When HfMoO4 in P4/mmm is calculated with r2SCAN+U, the formation energy is -2.92 eV per atom. We ran DFT (r2SCAN) on Mn4SiO10 in P-421m and found that its formation energy is -2.17 eV per atom. When W4Tc in I4/m, #87 is calculated with revTPSS, the formation energy is 0.04 eV per atom. When Sr3CdFe4O12 in I4/mmm is calculated with DFT (r2SCAN), the formation energy is -2.03 eV per atom. We ran r2SCAN+U on FeIn2Al2O6N in P63mc and found that its formation energy is -2.15 eV per atom. We ran DFT (r2SCAN) on Ba3BiSnO4 in P-1 and found that its formation energy is -2.24 eV per atom. We ran DFT (r2SCAN) on InRhTiO5 in R3m, #160 and found that its formation energy is -1.86 eV per atom. When In2WN4 in R-3, #148 is calculated with DFT (r2SCAN), the formation energy is -0.20 eV per atom. We ran r2SCAN+rVV10 on Bi2IrVTe6 in C2/m and found that its formation energy is -0.25 eV per atom. When Nd2NiMnO6 in C2/m, #12 is calculated with r2SCAN+U, the formation energy is -2.79 eV per atom. We ran DFT (r2SCAN) on ZnGeN2 in P3m1, #156 and found that its formation energy is -0.12 eV per atom. We ran DFT (r2SCAN) on V5S6 in P6322, #182 and found that its formation energy is -1.19 eV per atom.